Compound  Symmetry  System  Theory  Remark  Result
ordered In0.5Al0.5BN2  P-4m2, tetragonal  -  r2SCAN  -  elastic constant C33 483.2 GPa; elastic constant C44 148.4 GPa; Poisson's ratio νH in the Hill approximation 0.256; vL (polycrystal) 9.335 km/s; polycrystalline shear wave velocity 5.345 km/s; Debye characteristic temperature from elastic data 849.3 K
ordered GeS0.25Te0.75  Pm, monoclinic  under biaxial strain of +4.5% in the (010) plane, other dimensions fixed  rev-vdW-DF2  doubtful  strain energy 19.43 meV atom⁻¹